DFT results

With BSE on r2SCAN, we obtain for CaTeO3 (P21) a linear dichroism in O K-edge XAS of 5.27 Mb and a BSE core-exciton binding energy of the first O K-edge peak of 1.5 eV. With r2SCAN, we obtain for the (2-1-11) surface of Ti6N (P-31m) a specific surface energy of 2.12 J m-2. With r2SCAN+rVV10, we obtain for ordered MgGe₀.₅Si₀.₅As₂ (I-4) an atomic volume of 23.8 Å³ per atom. With r2SCAN, we obtain for Y₆Al₃O (Cmc2₁) (remark: the magnetic order is undecided) a maximum local magnetic moment of 0.07 μ_B, a μ_0M_s of 0.03 T and an abs(P(EF)) of 9 %.